Calculated properties

Compound	Symmetry	Case	Theory	Remark	Result
Sn adatom on Mo(100)	-	-	DFT (PBEsol)	-	shortest interatomic distance to Mo at the top of the lowest hopping barrier 2.64 Å; transition-state height above the clean surface's topmost atom, for the lowest-barrier hop 1.41 Å; q_Bader(TS), lowest-barrier hop -0.16 e; magnitude of the adatom's Hirshfeld magnetic moment (spin only) at the easiest hop's transition state 0.00 Bohr magnetons
amorphous In-Zn oxide (In:Zn = 1:1)	-	O atom (neighbours Zn at 1.91 Å (which has 4 O), Zn at 2.00 Å (4 O), Zn at 2.01 Å (4 O), In at 2.13 Å (4 O); 2.89 Å from the defect) at an O vacancy (charge 0; the missing O was bonded to 1 In and 2 Zn; nearest metals Zn at 1.4 Å, Zn at 1.7 Å, In at 1.9 Å, Zn at 3.4 Å and Zn at 3.5 Å)	r2SCAN with a full core hole	such values missed their lab check; a learned potential made the glass	ΔE_onset (O K-edge XAS, relative to the same atom without the defect) 0.02 eV; shift of the intensity-weighted mean energy of the O K-edge absorption vs. the same atom with the defect absent -0.04 eV
fcc Ni	-	diffusion of the Ti_Ni-V_Ni complex, path: the lowest for long-range travel	RPBE	this method missed its lab check	migration barrier at a hydrostatic volumetric strain of -1.5% 1.079 eV; migration barrier at a hydrostatic volumetric strain of +1.5% 1.010 eV; minimum hopping barrier among orientations at ε_biaxial = -2% in the (111) plane 1.098 eV; minimum hopping barrier among orientations at ε_biaxial = +2% in the (111) plane 0.983 eV; activation energy for migration in the most favorable orientation, uniaxially stressed along [100] to -1% strain 1.007 eV; activation energy for migration in the most favorable orientation, uniaxially stressed along [100] to +1% strain 0.982 eV
bare monoclinic ZrO2(-111)	-	ordered monolayer of the phosphonic acid C12H24F3O3P (R-PO(OH)2 → RPO3H* + H*, R = 12,12,12-trifluorododecyl, H* on a surface anion), 2.25 molecules per nm², 1 per cell	rev-vdW-DF2	this kind of calculation missed its lab check; such tilts were far too large; protons moved, so the layer isn't quite the equation's product	θ_tilt of the chains (vs surface normal) 67 °
amorphous Zr2Al2O7 network	-	reaction Zr-O + NH3 → Zr-NH2 + H-O of one molecule with one Zr-O bond, one typical site: 2.17 Å bond, attacked Zr with 7 O neighbors, leaving O with 1 Al and 2 Zr neighbors, angles to the bond 97° and 107°	r2SCAN+rVV10	this method missed its lab check on reaction energies; a learned potential made the glass; other bonds change too; the search is unsure in glasses with a metal; the attacked bond doesn't fully break	ΔG_rxn (25 °C, each gas at 1 bar) 3.11 eV; ΔG_rxn (400 °C, each gas at 1 bar) 3.76 eV; ΔG_rxn (900 °C, each gas at 1 bar) 4.59 eV
isolated Nb adatom on single-layer MoTe2	-	-	DFT (PBEsol)	the same calculation in r2SCAN+rVV10 missed its lab check on metal adatoms; a closer site of lower spin may have been missed; the adatom is metastable, as it's lower once it enters or rearranges the surface	adsorption energy referenced to the isolated gas-phase atom (negative if bound) -2.649 eV
AuAl2	Fm-3m	free-standing 0.85 nm thick (110) film, 4 atomic layers	RPBE on rescaled r2SCAN geometries	not checked against measurements	excess energy with respect to bulk at 0 K 0.286 eV/atom; surface excess energy based on nominal area at 0 K 1.05 J m-2
PH3 adsorbed on bare ZrN(100)	-	coverage 0.73 per nm², intact	rev-vdW-DF2	the program warned about an electronic state	shortest bond from adsorbate P to surface Zr 2.79 Å
amorphous SiO2 with 4.1 OH per nm²	-	reaction (O)2Ta(NMe2)3* + H2O → (O)2Ta(NMe2)2(OH)* + HNMe2 (co-reactant's ligand exchange; following O-H* + Ta(NMe2)5 → O-Ta(NMe2)4* + HNMe2 and then O-H* + O-Ta(NMe2)4* → (O)2Ta(NMe2)3* + HNMe2; the grafted Ta is bonded to two O of the surface), 1.45 nm² cell	r2SCAN+rVV10	one patch of a glass that a learned potential made	newly formed Ta–O bond distance in the final state 1.92 Å
CH3CH(CH3)NCHCH3 adsorbed on Al/Cu-terminated θ-CuAl2(101)	-	-	detailed balance with unit sticking on rev-vdW-DF2	this method missed its lab check on binding energies	log₁₀ of the desorption rate coefficient in s⁻¹ at 200 °C 5.5; log₁₀ of the desorption rate coefficient in s⁻¹ at 300 °C 7.8; log₁₀ of the desorption rate coefficient in s⁻¹ at 400 °C 9.3
amorphous Ga-Zn oxide (Ga:Zn = 5:1)	-	O atom (bonded to 3 Ga; 3.18 Å from the defect) at interstitial H (charge +1; as a hydroxyl; nearest metals Ga at 2.4 Å, Ga at 2.5 Å, Ga at 2.9 Å, Ga at 3.1 Å and Zn at 3.3 Å)	DFT (r2SCAN)	not checked against measurements; a learned potential made the glass; without the cell's charged background, about 0.2 eV higher per unit of positive charge; with the core hole its sign may differ	initial-state chemical shift of the O 1s binding energy from its mean in the defect-free film 0.98 eV; change in the atom's initial-state O 1s binding energy on introducing the defect 0.21 eV
alpha-Al2O3	R-3c	Pd on Al's site, charge 0, spin 1/2, about C1 symmetry, nucleus: O with 3 Al at 1.80 to 1.92 Å and 1 Pd at 2.10 Å, 2.1 Å from the atom with the most spin	hybrid DFT (HSE06)	-	¹⁷O HFC principal value A_ii (lowest in magnitude) -57.1 MHz; intermediate-magnitude principal value of the ¹⁷O hyperfine tensor -57.3 MHz; largest-magnitude principal value of the ¹⁷O hyperfine tensor -129 MHz; core spin-polarisation contribution to A_iso(¹⁷O) 19.0 MHz
C_O + H near the interface of amorphous Al2O3 on amorphous InGaZnO4	-	1.2 Å into the a-InGaZnO4 from interface 1	TASK	one site in one model; a metastable level in HSE06; the glass itself may hold the carrier; the passivant doesn't stay bonded at the defect; includes a wider rearrangement of the stack; an unsure charge correction; its depth differs with its charge; the same calculation in HSE06 missed its lab check	defect level (+7/+6) above E_V of a-InGaZnO4 2.39 eV
SiH2I2 adsorbed on the clean Pt(111) surface	-	coverage 0.94 per nm², reacted: split into SiH (on Pt), H (on Pt) and 2 × I (on Pt), 1 Si-H and 2 I-Si bonds opened	vdW-DF2	-	shortest bond from adsorbate Si to surface Pt 2.32 Å
bare Au(111)	-	surface Au atom (bonded to H and 9 Au; 0.1 Å above the adsorbate-free surface's top heavy atom; one of 3 alike) beside the adsorbed product of the step SiH4 → SiH3* + H*, coverage 0.86 per nm²	PBEsol ΔSCF on r2SCAN+rVV10 geometries	its lab check passed, but had no case like this; the real surface's full reconstruction is left out; the product may have lower forms	Au 4f7/2 BE (vs. E_F, one-point calibration to experiment) 83.76 eV; binding energy offset of the gold 4f7/2 photoemission peak from the substrate's own peak -0.18 eV
argutite (GeO2)	-	point defect Tc_Ge, net magnetization 2 μB (q = +1), 3 μB (q = 0)	hybrid DFT (HSE06)	such barriers missed their lab check, and real ones can be far lower	classical electron capture barrier at charge +1 from the configuration coordinate diagram 0.65 eV; Marcus barrier for electron capture in charge state +1 0.75 eV; classical activation energy for hole capture at charge 0, from the CC diagram 0.07 eV; Marcus barrier for hole capture in charge state 0 0.05 eV